Simulation summary

Within HISS, Mg4MnSe2Te3 [Imm2] (remark: not the ground state) is found to have a net magnetization of 0.50 μB per atom. wurtz-stannite MgCu2SiSe4 (-1.2% strain applied along the [010] axis) was studied in HSE06, where its calculated lowest direct band-gap energy E_dir equals 2.142 eV. CsCuC2 [No. 131] was studied in r²SCAN+SOC, where its heat of formation equals 0.16 eV atom⁻¹. SrMgSi4 [No. 191] was studied in MS1, where its near-Fermi-level density of states (DOS, window half-width ≈ 0.2 eV) equals 0.430 states/eV per atom.